We ran DFT (r2SCAN) on Ca2BiO2(AsO4) [Cmc21] and found that its hole effective mass along the c axis is 5.6 m0, its mh* (∥ b) is 8.5 m0 and its hole effective mass along [100] is 19 m0. When GaHfRhRu [F-43m] is calculated with DFT (r2SCAN), the wavelength of the reflectance dip is 440 nm and the reflectance R(λ_dip) is 39 %. We ran DFT (r2SCAN) on F9Hg2LiRb3 [P-3m1] and found that its computed energy gap for the semiconducting spin direction is 3.10 eV. We ran r2SCAN shifted to the HSE06 gap on FeH6KNa2 [P-1] and found that its RI at 589 nm (vibration direction 58° from b) is 1.74, its index of refraction at 589 nm along a principal axis tilted 30° from a is 1.74 and its refractive index at 589 nm nearly normal to the ab plane is 1.75. We ran DFT (r2SCAN) on Cu3Ni [Pmmm] and found that its Ni 3d contribution to N(EF) in states per eV per Ni atom is 0.85 and its Cu 3d contribution to N(EF) in states per eV per Cu atom is 0.14. When LaAu9Ga3 [C2/m] is calculated with DFT (r2SCAN), the shortest Au–Ga bond length is 2.55 Å, the minimum Ga–Ga interatomic distance is 2.70 Å and the shortest La–Au bond length is 3.28 Å. When Ba2Pd6ZnGe [C2/m] is calculated with DFT (r2SCAN), the number of 5p electrons per barium atom in filled states is 6.0, the centre of gravity of the occupied Ba 5p states with respect to the Fermi energy is -13.38 eV, the number of 4d electrons per palladium atom in filled states is 9.5, the centre of gravity of the occupied Pd 4d states with respect to the Fermi energy is -2.65 eV, the number of 3d electrons per zinc atom in filled states is 10 and the centre of gravity of the occupied Zn 3d states with respect to the Fermi energy is -7.07 eV. When Mg2MnSe4Sr [Cmcm] is calculated with DFT (r2SCAN), the shortest Mn–Se bond length is 2.45 Å, the shortest Mg–Se bond length is 2.70 Å and the shortest Sr–Se bond length is 3.08 Å. We ran DFT (r2SCAN) on Y7Mg2Co2 [Imm2] and found that its bulk elastic modulus is 44 GPa. We ran DFT (r2SCAN) on BiRhY [Pnma] and found that its mean net atomic charge of Y from Bader analysis is 1.68 e, its mean net atomic charge of Rh from Bader analysis is -1.20 e and its mean net atomic charge of Bi from Bader analysis is -0.48 e. We ran DFT (r2SCAN) on BPd3Pt [Immm] and found that its cell volume per atom is 13.8 Å³ per atom. When AgF10PXe2 [I4/mcm] is calculated with r2SCAN+rVV10 shifted to the HSE06 gap, the refractive index in the long-wavelength limit is 1.86, the high-frequency dielectric constant is 3.45, the refractive index at 589 nm is 2.02, the long-wavelength refractive-index anisotropy is 0.195, the birefringence Δn at 589 nm is 0.254 and the νd is 5.2. When the 151Eu Mössbauer spectrum of BiCsEu [P4/nmm] is calculated with r2SCAN+rVV10, the europium isomer shift referenced to EuF3 is -9.7 mm/s, the Mössbauer quadrupole coupling of europium is 7.47 mm/s, the electric field gradient Vzz at Eu is 5.94 ×10²¹ V/m² and the electric field gradient asymmetry η at the europium nucleus is 0.00. When Ba2AuIn3Al4 [P-4m2] is calculated with DFT (r2SCAN), the density of states at the Fermi energy is 0.34 per eV per atom. We ran DFT (r2SCAN) on BaAg8Al4 [I4/mmm] and found that its mean net atomic charge of Ba from Bader analysis is 1.20 e, its mean net atomic charge of Ag from Bader analysis is -0.50 e and its mean net atomic charge of Al from Bader analysis is 0.70 e. We ran DFT (r2SCAN) on La2PtAu [P21/m] and found that its computed energy gap is 0.00 eV. We ran r2SCAN+SOC on GeP2Se6 [R3] and found that its valence-band spin-splitting energy is 73 meV, its conduction-band spin splitting is 0.00 meV and its spin-splitting coefficient αCB is 0.21 eV Å. When CsGdS2 [P63/mmc] is calculated with r2SCAN+rVV10, the linear pressure coefficient of Eg is -39.2 meV/GPa, the computed bandgap volume deformation potential αV is 1.80 eV, the computed change in the smallest direct energy gap per unit volumetric strain is 1.80 eV, the logarithmic volume derivative of the magnetic moment is 0.01 and the bulk modulus is 46.0 GPa. We ran DFT (r2SCAN) on Ca2PtCu [P21/m] and found that its electric field gradient Vzz at Cu is -4.13 ×10²¹ V/m², its electric field gradient asymmetry η at the copper nucleus is 0.88, its Cu NQCC (absolute value) is 22.0 MHz and its position of the highest-frequency peak in the copper NQR spectrum is 12.3 MHz. We ran r2SCAN+SOC on In2S3 [P61] and found that its valence-band spin-splitting energy is 7 meV, its coefficient α of the SOC-induced valence-band spin splitting is 0.08 eV Å and its conduction-band spin splitting is 0.00 meV. When F5Pt [C2/c] is calculated with r2SCAN+rVV10, the shortest Pt–F bond length is 1.87 Å. We ran r2SCAN+rVV10 on C22H36N4O8 [P-1] and found that its effective electron mass at 18° to the [01−1] direction is 2.7 m0 and its electron effective mass me* (18° off the b-axis) is 7.0 m0. When Cs2TcCl2F4 [C2/m] is calculated with r2SCAN+rVV10, the E above hull is 53 meV/atom, the cohesive energy is 4.09 eV atom⁻¹ and the crystallographic density Dx is 4.20 g/cm³. When Ba6RhP2Br3 [C2/m] is calculated with r2SCAN+rVV10, the hole eff. mass (9° from [10−1]) is 3.9 m0, the mh* (∥ b) is 7.4 m0 and the hole eff. mass (7° from [101]) is 16 m0.